compound; space group; system; theory; remark; result
reaction Mo(N(CH3)2)4* → Mo(N(CH3)2)3* + N(CH3)2* on Mo(110); -; -; harmonic transition-state theory on rev-vdW-DF2; this method missed its lab check on barriers; "log10(kf/s⁻¹) at 200 °C 12.4; log10(kf/s⁻¹) at 300 °C 12.5; log10(kf/s⁻¹) at 400 °C 12.6; log10 of the site-normalized backward rate constant in s⁻¹ at unit coverages, 300 °C -2.4; log10 of the reactive uptake coefficient per gas-surface collision at T = 300 °C 0.0"
amorphous HfO₂ with 6.7 OH per 100 Å² of surface; -; "reaction [C2H3O2]* + Hf(OtBu)4 → OtBu* + [C2H3O2]Hf(OtBu)3* (Hf(OtBu)4 = tetrakis(tert-butoxo)hafnium) at a full inhibitor layer of acetic acid (bound by AcOH + OH* → C2H3O2* + H2O; 6.7 per nm²), in-plane cell area 1.19 nm²"; HSE06-D3(BJ)//r2SCAN+rVV10; "not checked against measurements; crowded by its periodic images; from a constrained structure, not a true saddle; one patch of a glass that a learned potential made; other bonds change too"; activation barrier relative to the adsorbed state 2.32 eV
non-crystalline InGaZnO₄ formed by cooling at 270 kelvin per picosecond; -; "O atom (bonded to 1 In, 1 Ga and 2 Zn; 3.58 Å from the defect) at an O vacancy (charge 0; the missing O was bonded to 1 In, 1 Ga and 2 Zn; nearest metals Ga at 1.7 Å, In at 1.8 Å, Zn at 2.5 Å, Zn at 2.6 Å and Ga at 3.4 Å)"; HSE06 on r2SCAN geometries; "such values missed their lab check; a learned potential made the glass"; ¹⁷O quadrupolar coupling constant C_Q -1.71 MHz
HfO₂ + 6.25 at.% Al (cation basis), orthorhombic Pbca, antipolar, with 1.56% of O sites empty to balance the dopant charge; -; zero stress, one Hf₃₀Al₂O₆₃ special quasirandom structure (SQS); r²SCAN; not checked against measurements; total energy difference with respect to the polar Pca2_1 polymorph 2.8 meV per formula unit
a-In-Ga-O (cation ratio In:Ga = 3:1); -; "In atom (with a share of the trapped electrons; neighbours O at 2.10, 2.13, 2.21 and 2.21 Å; nearest metal In at 3.11 Å; 4.67 Å from the defect) at interstitial H (charge -1; as a hydroxyl; nearest metals In at 2.5 Å, In at 2.5 Å, In at 2.8 Å, In at 3.0 Å and In at 3.1 Å)"; r2SCAN ΔSCF; "not checked against measurements; a learned potential made the glass; it may ionize in a larger cell; metals trap two of the electrons, and in HSE06 such forms are almost never as stable as charge +1; includes a lasting rearrangement of the glass; without the cell's charged background, about 0.2 eV higher per unit of positive charge"; In 3d core-level binding energy shift relative to the In average in the defect-free film -0.19 eV
Ge(SiH₃) + H⁻ channel of DEA to gaseous GeH(SiH₃); -; -; r2SCAN-D4//ωB97X-D3(BJ); not checked against measurements; thermochemical threshold at 0 K 2.14 eV
amorphous In-Ga-Zn oxide (In:Ga:Zn = 1:3:2); -; "Ga atom (bonded to 4 O; 3.69 Å from the defect) at an O vacancy holding one H (charge +1; as H on metal; the missing O was bonded to 2 Ga and 1 Zn; nearest metals Ga at 1.9 Å, Zn at 1.9 Å, Ga at 2.4 Å, Ga at 3.7 Å and Zn at 3.9 Å)"; r²SCAN; "not checked against measurements; a learned potential made the glass; without the cell's charged background, about 0.2 eV higher per unit of positive charge; with the core hole its sign may differ"; "initial-state gallium 1s core-electron binding energy minus its mean value in the film without defects 0.14 eV; initial-state ΔBE(Ga 1s) vs. the same atom without the defect 0.29 eV"
the reaction CH3CH* + O* → CH2CH* + OH* on Ir(211); -; -; optB88-vdW//rev-vdW-DF2; not checked against measurements; ΔrE for separately adsorbed species -0.22 eV
amorphous Ga2O3; -; "Ga atom (bonded to 5 O; 3.32 Å from the defect) at an O vacancy holding one H (charge -1; as H on metal; the missing O was bonded to 3 Ga; nearest metals Ga at 1.1 Å, Ga at 1.6 Å, Ga at 2.5 Å, Ga at 3.1 Å and Ga at 3.4 Å)"; LAK on r2SCAN geometries; "such values missed their lab check; a learned potential made the glass; metals trap two of the electrons, and in HSE06 such forms are almost never as stable as charge +1"; ⁷¹Ga QCC (C_Q) -15.1 MHz
As–Tc pair (neutral atoms, isolated); -; lowest-energy electronic solution found, interaction potential in units of the bare nucleus–nucleus Coulomb energy; scalar-relativistic r2SCAN; "not checked against measurements; r2SCAN's free Tc atom has a configuration that isn't the lowest in CCSD(T)"; "interatomic screening function at 1 Å separation 0.00787; interatomic screening function at 1.1 Å separation 0.00552; interatomic screening function at 1.2 Å separation 0.00381; interatomic screening function at 1.3 Å separation 0.00259; interatomic screening function at 1.4 Å separation 0.00168; interatomic screening function at 1.5 Å separation 0.00103"
[WO₂Cl(OH)₂(H₂O)]− in water; -; six-coordinate, distorted octahedral, singlet spin state; B3LYP-D4/C-PCM with no outer waters; -; "length of the W–Cl bond 2.648 Å; tungsten–oxo bond distance 1.741 Å; bond length R(W–OH) 1.948 Å; W–O(H2O) bond length 2.444 Å"
tetramethylethylenediamine adsorbed on hydroxylated α-Al2O3(0001), with 15.3 bridging OH per nm²; -; molecularly adsorbed at 0.73 per nm²; r2SCAN+rVV10; -; "total Bader charge summed over the adsorbate atoms, net of nuclear charge 0.07 e; vacuum-level change caused by the adsorbate -0.05 eV"
cubic AlAs; -; Ga_Al center, neutral charge state; PBEsol (partly with r2SCAN force constants) + T-matrix and Boltzmann transport; the same calculation in r2SCAN missed its lab check; "defect concentration giving ΔκL/κL,0 = −10% at 300 K 2.1e+19 cm^-3; defect concentration giving ΔκL/κL,0 = −50% at 300 K 3.1e+20 cm^-3"
bare Cu(111); -; "bis(ethylcyclopentadienyl)ruthenium adsorbed on a full inhibitor layer of ethanol (bound by EtOH → C2H5O* + ½ H2; 4.7 per nm²), less one molecule per cell,, 1.48 nm² cell"; r2SCAN+rVV10; not checked against measurements; molecular adsorption energy (negative if bound) -0.77 eV
SiH₂OCH(CH₂N(CH₃)₂)(CH₃)* on NiSi₂(111) (Si-terminated); -; -; optB88-vdW//rev-vdW-DF2; the same calculation in rev-vdW-DF2 missed its lab check; formation energy with gas-phase CH₄, NH₃, H₂O, SiH₄ and H₂ molecules as reference 2.16 eV
complexation equilibrium [Ni(H₂O)₆]²⁺ + C₇H₅O₂⁻ ⇌ [Ni(C₇H₅O₂)(H₂O)₅]⁺ + H₂O in water; -; ligand, in any protonation state: benzoate; ωB97M-V/C-PCM//B3LYP-D4 with no outer waters; the same calculation in ωB97M-V/SMD missed its lab check; log K for binding at 25 °C 13.0
HgY; Pm-3m; r2SCAN-optimized geometry; r2SCAN + spin-orbit coupling; -; average Fermi velocity 5.90 ×10⁵ m/s
the gas-phase dissociation AgCl(CNMe) → AgCl + CNMe; -; CNMe: methyl isocyanide; r2SCAN-D4//ωB97X-D3(BJ); not checked against measurements; 0 K bond dissociation energy 1.87 eV
amorphous In-Zn oxide (In:Zn = 5:1); -; "O atom (neighbours Zn at 2.02 Å (which has 5 O), In at 2.13 Å (5 O), In at 2.17 Å (6 O), In at 2.18 Å (6 O); 2.68 Å from the defect) at interstitial H (charge 0; as H on metal; nearest metals In at 2.0 Å, In at 2.1 Å, Zn at 3.1 Å, In at 3.2 Å and In at 3.5 Å)"; LAK on r2SCAN geometries; "a learned potential made the glass; the structure isn't a minimum in HSE06; this form is never the stable one in HSE06"; "s-orbital spin population in the atom's PAW sphere 0.002 electrons; p-projected spin density integrated over the atomic PAW sphere 0.053 electrons"
the aqueous cleavage of the Si-O bond of Si(NH2)3-OSiH3 (a cluster model of silicon oxynitride) by water (helped by H3PO4); -; 3 further explicit waters, etchant at 1 mol/L, associative path; ωB97M-V/C-PCM//B3LYP-D4; "this method missed its lab check; the change with temperature is unreliable; probably overstates the barrier, as another protonated group would leave first"; "base-10 logarithm of the per-bond Eyring rate in s⁻¹ at 80 °C and an etchant concentration of 1 mol L⁻¹ -3.6; base-10 logarithm of the per-bond Eyring rate in s⁻¹ at 160 °C and an etchant concentration of 1 mol L⁻¹ -0.6"
gaseous Ru(chd); -; name: (1,3-cyclohexadiene)ruthenium; ωB97X-D3(BJ); -; "Ru Hirshfeld charge 0.30 e; Hirshfeld charge on the 1,3-cyclohexadiene ligand -0.30 e"
Si0.5Ge0.5(100), with OH on each dimer's Si and H on its Ge, on alternate sides of the row, after replacing 1.6 OH per nm² by Cl; -; reaction OH(surface) + HCl(g) → Cl(surface) + H2O(g), 1.23 nm² slab cell; r2SCAN+rVV10; "this method missed its lab check on metals; one random arrangement of the alloy"; "mean energy change of the reaction on going from zero to this coverage -0.23 eV; mean ΔE_rxn from 0.8 nm⁻² up to this coverage -0.23 eV"
C; Fd-3m; F_C center, charge +2, spin 1/2, about C3v symmetry, nucleus: C with 4 C at 1.47 to 1.57 Å, 1.47 Å from the atom with the most spin, mean of 3 alike; r2SCAN on HSE06 geometries; in a test radical the isotropic part was over 25% off the all-electron value; "¹³C Fermi contact term a -12.7 MHz; b(¹³C) (where A∥ = a + 2b) 1.32 MHz"
WF₆ adsorbed on hydroxylated wurtzite ZnO(10-10), with 3.0 terminal OH, 3.0 bridging OH and 3.0 H₂O per nm²; -; molecularly adsorbed at 0.75 per nm²; r2SCAN+rVV10; "not checked against measurements; a bond of the surface opens"; binding energy to the surface (negative if bound) -1.82 eV